Computed values

the reaction Mo(N(CH3)2)2(NH2)* → Mo(N(CH3)2)2* + NH2* on Mo/N-terminated β-Mo2N(001) was studied in rev-vdW-DF2, where its Mo-N distance in the transition state (breaking bond) equals 2.51 Å, its magnitude of the transition state's imaginary frequency (rigid slab) equals 255 cm-1, its net Bader charge on the adsorbate in the transition state equals -0.79 e and its zero-point correction to the forward barrier equals -0.03 eV.

the reaction Mo((CH3)3CN)2(N(CH3)2)2* + H* → Mo((CH3)3CN)2(N(CH3)2)* + HN(CH3)2* on Mo(110) precovered with 9.1 H per nm² (1.75 nm² cell) was studied in rev-vdW-DF2 (remark: the barrier may be too low, as DFT didn't follow the whole path; DFT didn't follow the whole path), where its Mo-N distance in the transition state (breaking bond) equals 2.27 Å, its N-H distance in the transition state (forming bond) equals 1.36 Å, its magnitude of the transition state's imaginary frequency (rigid slab) equals 1173 cm-1, its net Bader charge on the adsorbate in the transition state equals -1.35 e and its zero-point correction to the forward barrier equals -0.02 eV.